Computed values

Compound; Space group; System; Theory; Remark; Result
ZnCr2Te4; No. 227; point defect V_Te^{0}, 28-atom cell; r2SCAN+rVV10; -; "electronic DOS in a window of about ±0.4 eV centered on the Fermi energy 0.224 states/eV per atom; near-EF spin polarization 93.44 %; total spin magnetic moment of the cell 25.96 μB; largest on-site spin moment 3.596 μB"
CaPd3Au2; No. 191; point defect Pt_Pd, 16.7% Pt; r2SCAN+SOC; -; electronic DOS in a window of about ±0.4 eV centered on the Fermi energy 0.526 states/eV per atom
FeNi2; No. 189; point defect V_Fe^{0} (site 1 of 2), 27-atom cell, Fe-rich; BEEF-vdW; doubtful: it includes the strain energy of another functional's geometry; formation energy 1.16 eV
TiRhPdGa; No. 119; -; rev-vdW-DF2; -; electronic DOS in a window of about ±0.4 eV centered on the Fermi energy 0.576 states/eV per atom
Zr3VIn2C2 (11-20) surface; No. 156; 6.5 Å film; MACE-MPA-0 (machine-learned potential); -; surface energy per unit area 1.77 J/m^2
AgF3; Im-3; O substituting for F, 1 in 24; HSE06 hybrid DFT; -; electronic DOS in a window of about ±0.4 eV centered on the Fermi energy 0.196 states/eV per atom
Ti2RhPtCu2Al2; No. 115; -; DFT (PBEsol); -; mean atomic volume 13.9 Å³/atom
Y4Rh3Pt; No. 123; point defect Pd_Pt, 1 in 4; HSE06 hybrid DFT; doubtful: it includes the strain energy of another functional's geometry; substitution energy E_sub 0.58 eV
NiGaO3; -; film with its surfaces parallel to the (001) planes, about 9 Å thick ({0001} on the underlying hexagonal axes), with Al for the outermost Ga; SCAN+rVV10; -; E_vac − E_VBM 6.55 eV
LiN3 (11-20) surface; No. 166; 8.1 Å film; WC; doubtful: it includes the strain energy of another functional's geometry; surface energy per unit area 0.25 J/m^2
Cs2IrOCl5 (001) surface; No. 63; 12.9 Å film; HISS; -; largest on-site spin moment 0.903 μB
Na2CaZn2O4; C2/m; neutral O vacancy (next to 1 Zn), 27-atom cell, from the pure elements; r2SCAN meta-GGA; -; formation energy 4.60 eV
CaRuRhC2 (100) surface; No. 119; 11.1 Å film; HSE06 hybrid DFT; -; electronic DOS in a window of about ±0.2 eV centered on the Fermi energy 0.193 states/eV per atom
CrMnAl; No. 107; -; HSE03; -; electronic DOS in a window of about ±0.4 eV centered on the Fermi energy 0.494 states/eV per atom
Pt5Te; No. 12; -; optB88-vdW; -; computed E_gap 0.00 eV
Fe2CoNi4 (11-20) surface; No. 160; 6.2 Å film; DFT (PBEsol); -; net magnetization 1.42 μB/atom
Fr2Ni3S4 (110) surface; No. 69; 10.1 Å film; DFT (PBEsol); -; largest on-site spin moment 0.490 μB
Pu2Pd2In (101) surface; No. 127; 5.2 Å film; DFT (PBEsol); not the ground state; net magnetization 2.31 μB/atom
Zn3Ga2Si3N8; No. 35; point defect Zn_Ga^{0} (next to 2 N), 32-atom cell, from the pure elements; vdW-DF-C09; doubtful: it includes the strain energy of another functional's geometry; formation energy 1.19 eV
Cu2In2Sb (100) surface; No. 12; 8.6 Å film; DFT-LDA; -; WF 4.23 eV
SnGe2N4; No. 122; point defect In_Sn, 1 in 4; DFT-LDA; -; "total spin magnetic moment of the cell 1 μB; largest on-site spin moment 0.109 μB"
Bi3SbSeTe5; R3m; As substituting for Se, 1 in 4; PBEsol+D3(BJ); -; "computed largest energy gap near the Fermi level 0.350 eV; computed gap between the highest occupied and lowest unoccupied levels 0.000 eV"
La4BBrCl4; No. 12; -; PET-MAD-S 1.6 (machine-learned potential); -; formation energy -1.96 eV atom⁻¹
PtRh2S4; No. 141; -; HSE06 hybrid DFT; doubtful: it relaxed to a cell whose proportions differ from the given one's by over 8%; electronic DOS in a window of about ±0.4 eV centered on the Fermi energy 0.146 states/eV per atom